First-principles data

Crystal, Symmetry, Functional, Remark, Excess enthalpy over a mechanical mixture of F-43m MgMn4Sn and F-43m MgAu4Sn [meV atom⁻¹]
Au3MgMnSn, R3m, DFT (PBEsol), not the ground state; doubtful: the cell and its end members may not have kept one structure, 11.75